[r2SCAN+U] NaMnAsO₄ (#7), element: Na: avg. E_bind of Na in the lattice = 3.76 eV per atom, average voltage for full Na extraction = 3.76 V, volume expansion on Na insertion, relative to the empty host = 25.0 %, energy above competing phases after complete Na removal = 144 meV atom⁻¹, energy above the convex hull with all sodium removed = 144 meV atom⁻¹
[r2SCAN+U] NaCo₂O₄ (#11), element: Na: avg. E_bind of Na in the lattice = 4.36 eV per atom, average voltage for full Na extraction = 4.36 V, volume expansion on Na insertion, relative to the empty host = 19.8 %, energy above competing phases after complete Na removal = 187 meV atom⁻¹
[r2SCAN+U] Na₅Mn₂₄O₄₈ (#83), element: Na: avg. E_bind of Na in the lattice = 3.17 eV per atom, average voltage for full Na extraction = 3.17 V, volume expansion on Na insertion, relative to the empty host = 2.3 %, energy above competing phases after complete Na removal = 8 meV atom⁻¹, strain ε_max on complete Na removal = 1.8 %
[DFT (r2SCAN)] NaMn₄O₈ (#12), element: Na: avg. E_bind of Na in the lattice = 3.08 eV per atom, average voltage for full Na extraction = 3.08 V, volume expansion on Na insertion, relative to the empty host = 23.0 %, energy above competing phases after complete Na removal = 71 meV atom⁻¹, V_avg for complete Na removal = 3.08 V
[DFT (r2SCAN)] Na₂NiTiO₄ (#51), element: Na: avg. E_bind of Na in the lattice = 3.21 eV per atom, average voltage for full Na extraction = 3.21 V, volume expansion on Na insertion, relative to the empty host = 22.3 %, energy above competing phases after complete Na removal = 151 meV atom⁻¹, gravimetric energy density as a cathode for Na-ion batteries = 795 Wh/kg
[DFT (r2SCAN)] cubic NaMn₇O₁₂: avg. E_bind of Na in the lattice = 3.28 eV per atom, volume expansion on Na insertion, relative to the empty host = 3.9 %, average voltage for full Na extraction = 3.28 V, energy above competing phases after complete Na removal = 43 meV atom⁻¹, energy above the convex hull with all sodium removed = 43 meV atom⁻¹